Computed values

| crystal | method | unrelaxed work of separation [J/m²] | spacing [Å] | work function of the contact [eV] | change of vacuum level on adding the sheet [eV] |
|---|---|---|---|---|---|
| ML TiS3 on a Nb2CS2 electrode | r2SCAN+rVV10 | 0.307 | 3.409 | 5.784 | -0.218 |